Simulation summary

We ran HSE on cubic PbNbF6 (110) [Fm-3m, cubic] (9.4 Å film) (remark: doubtful: a missing or small moment may come from starting with too little spin, or none) and found that its average DOS within approximately ±0.2 eV of the Fermi level is 0.608 states/eV per atom.

We ran r²SCAN on the (0001) surface of Ni2CuGe4 [R-3m] (16.2 Å film) and found that its mean nearest-neighbour distance is 2.394 angstrom, its slab thickness between the outermost nuclei is 14.51 angstrom and its minimum interatomic distance is 2.327 angstrom.

When tetragonal Hf3Sb (100) [I-4, tetragonal] (11.1 Å film) is calculated with TM, the average DOS within approximately ±0.2 eV of the Fermi level is 0.735 states/eV per atom.

We ran optPBE-vdW on hexagonal TaSn2 (0001) [P6222, hexagonal] (7.4 Å film) and found that its average DOS within approximately ±0.2 eV of the Fermi level is 1.141 states/eV per atom.

When Ga incorporated on the Sn sublattice (site 4 of 4) in triclinic SrMg2Sn4 [P-1, triclinic] (1 in 16) is calculated with r2SCAN+SOC (remark: doubtful: it includes the strain energy of another functional's geometry), the ΔE_sub is -0.11 eV.

We ran r²SCAN on tetragonal NbPt8 (001) [I4/mmm, tetragonal] (3.9 Å film) and found that its surface formation energy is 2.23 J/m2.

When a sheet of Pb8S4Te3Se is calculated with HSE06@PBE (remark: doubtful), the VBM depth below vacuum is 4.51 eV.

We ran HSE on the (11-20) surface of FeCo3 [R-3m] (3.7 Å film) and found that its average DOS within approximately ±0.2 eV of the Fermi level is 0.179 states/eV per atom, its spin polarization near EF is 27.77 % and its largest atomic spin magnetic moment is 3.347 μB.

When a neutral vacancy on the Pb sublattice in monoclinic UPb2TeO8 [P21/c, monoclinic] (24-atom cell, from the pure elements) is calculated with GGA-PBEsol, the formation energy E_f is 4.92 eV.

We ran HISS on monoclinic NbVO5 (010) [P21/m, monoclinic] (3.7 Å film) and found that its E_vac − E_CBM is 4.16 eV.

When Br substituting for S in 1T-VS2 [P-3m1] (1 in 18) is calculated with r2SCAN+D3(BJ) (remark: doubtful: it includes the strain energy of another functional's geometry), the ΔE_sub is -0.38 eV.

When Al incorporated on the Sn sublattice (site 3 of 3) in monoclinic SrSn5Te6 [C2/m, monoclinic] (1 in 15) is calculated with r²SCAN (remark: doubtful: the cells may differ in a second way, such as a distortion that only some of them made, so their differences needn't come from the stated change), the a-axis length is 7.882 angstrom, the unit-cell parameter b is 13.70 angstrom, the lattice parameter c is 7.906 angstrom and the change in cell volume per atom is -0.396 %.

We ran HSE on Hg3ZnTe4 [R3m] and found that its theoretical minimum direct band gap is 0.274 eV.

We ran GGA-PBEsol on C incorporated on the B sublattice (8-fold site) in orthorhombic Mn3AlB4 [Pmmm, orthorhombic] (1 in 16) and found that its a-axis length is 2.801 angstrom, its unit-cell parameter b is 2.894 angstrom, its lattice parameter c is 8.137 angstrom, its mean dopant–neighbour distance over the 2 closest atoms is 1.656 angstrom and its change in cell volume per atom is -0.079 %.

When a neutral vacancy on the N sublattice (site 3 of 3) in tetragonal Ti8N4O [P-4m2, tetragonal] (26-atom cell, from the pure elements) is calculated with TM (remark: doubtful: it includes the strain energy of another functional's geometry), the formation energy E_f is 3.91 eV.

When Pd incorporated on the Al sublattice in rhombohedral Al6Ge5 [R-3c, rhombohedral] (1 in 24) is calculated with HSE (remark: doubtful: it includes the strain energy of another functional's geometry), the ΔE_sub is 0.32 eV.